First-principles data

## Ca2Mg4AsBi3 in P3m1, In substituting for Mg (site 3 of 4), 8.33% In
r²SCAN results
remark: doubtful
total spin magnetic moment of the cell: 0.334 μB
highest spin moment of any atom: 0.056 μB

## zinc-blende aluminum nitride, (1 1 0) face, 9.3 Å thick film
PBE results
remark: doubtful: it includes the strain energy of another functional's geometry
surface formation energy: 2.31 J/m^2